First-principles data

We ran r²SCAN on Na2SrSn (F-43m) and found that its net moment is 0.0 μB per atom. We ran r²SCAN on CdLi3 (Pm-3m) and found that its net moment is 0.0 μB per atom.